Relaxed structures from a DFT study of the aqueous cleavage of the Ga-O bond of GaCl2(H2O)-OGa(OH)2(H2O) (a cluster model of Ga2O3) by acid hydrolysis with H3O⁺; 3 further explicit waters, hydrolysis

They can include metastable forms and fragments. Learned potentials proposed many of the starting structures.

The reactants' complex (2 Cl, 2 Ga, 15 H and 9 O atoms, charge +1, singlet), relaxed in B3LYP-D4 in a continuum of water:
28
pbc="F F F"
O -2.087 -0.483 1.701
Ga -0.965 -1.654 0.847
O -0.852 -3.42 1.266
O -1.515 -1.438 -0.992
O 0.819 -0.992 0.869
Ga 1.516 0.547 1.704
O 0.831 2.007 0.664
Cl 3.693 0.577 1.501
Cl 0.777 0.714 3.749
O -1.442 0.938 -1.826
O -1.742 1.953 0.73
O 2.058 -1.258 -1.459
O 1.292 1.362 -1.827
H -2.039 -0.553 2.667
H -1.727 -3.827 1.358
H -1.096 -2.038 -1.632
H -1.674 1.434 -1.008
H 1.046 1.865 -0.314
H -0.186 2.077 0.723
H -1.476 -0.463 -1.38
H 1.669 -1.892 -2.084
H -0.49 1.146 -1.97
H -2.277 2.64 1.157
H -1.946 1.083 1.184
H 3 -1.49 -1.408
H 1.292 -1.175 0.005
H 1.678 0.453 -1.801
H 1.845 1.887 -2.425

The products' complex (2 Cl, 2 Ga, 15 H and 9 O atoms, charge +1, singlet), relaxed in B3LYP-D4 in a continuum of water:
28
pbc="F F F"
O 1.153 -2.218 0.052
Ga 1.385 -0.89 1.432
O 2.754 -1.517 2.442
O 1.884 0.585 0.323
O -0.211 -0.37 2.185
Ga -2.343 -1.252 -0.713
O -1.95 0.224 0.433
Cl -2.996 -2.882 0.608
Cl -3.874 -0.589 -2.141
O 0.922 2.845 1.13
O -0.958 2.304 -0.808
O 0.735 0.557 -2.024
O -0.73 -1.659 -1.555
H 0.378 -2.056 -0.616
H 2.709 -1.202 3.358
H 1.588 1.49 0.687
H 1.523 0.546 -0.622
H -1.626 1.056 -0.04
H -1.265 0.001 1.175
H 1.472 3.623 0.949
H 1.247 0.558 -2.847
H 0.196 2.874 0.464
H -1.55 2.865 -1.332
H -0.37 1.832 -1.446
H 0.198 -0.277 -2.014
H -0.551 -1.005 2.835
H -0.827 -2.303 -2.275
H 1.104 -3.139 0.358

The products' complex (2 Cl, 2 Ga, 15 H and 9 O atoms, charge +1, singlet), relaxed in B3LYP-D4 in a continuum of water:
28
pbc="F F F"
O 0.466 -2.03 -0.525
Ga 1.41 -0.544 0.503
O 2.216 -1.785 1.627
O 0.669 0.74 -0.837
O -0.168 -0.184 1.711
Ga -2.919 -0.287 -0.94
O -2.364 0.612 0.594
Cl -3.945 -2.18 -0.407
Cl -4.236 1.001 -2.173
O -0.665 2.717 0.269
O 3.021 -0.621 -0.815
O 2.322 1.107 1.379
O -1.327 -0.654 -1.838
H -0.306 -1.68 -1.068
H 2.677 -1.351 2.358
H 0.264 1.568 -0.433
H -0.076 0.324 -1.362
H -3.075 0.725 1.244
H -1.052 0.081 1.287
H -0.974 3.398 -0.349
H 3.119 1.417 0.915
H -1.428 2.099 0.389
H 2.821 -0.384 -1.736
H 3.464 -1.486 -0.842
H 1.745 1.886 1.468
H -0.346 -0.92 2.319
H -1.437 -0.834 -2.784
H 0.12 -2.734 0.047

The reactants' complex (2 Cl, 2 Ga, 15 H and 9 O atoms, charge +1, singlet), relaxed in B3LYP-D4 in a continuum of water:
28
pbc="F F F"
O 0.524 -1.803 -1.052
Ga 0.924 -0.698 0.617
O 1.224 -2.148 1.752
O 0.964 0.902 -0.587
O -1.035 -0.473 0.978
Ga -2.539 -0.311 -0.143
O 2.946 -0.796 0.151
Cl -3.062 1.839 -0.293
Cl -4.219 -1.477 0.676
O -0.099 2.765 1.071
O 1.326 0.7 2.107
O -0.244 0.824 -2.911
O -1.872 -0.986 -1.738
H -0.4 -1.626 -1.41
H 0.384 -2.481 2.098
H 0.581 1.703 -0.152
H 0.539 0.84 -1.501
H 3.498 -1.2 0.843
H 3.358 0.057 -0.065
H 0.107 3.712 1.096
H -0.923 0.153 -2.653
H -1.061 2.702 0.933
H 0.798 1.529 1.996
H 1.136 0.357 2.995
H 0.284 0.403 -3.607
H -1.202 -0.216 1.898
H -2.503 -1.519 -2.247
H 0.566 -2.752 -0.85
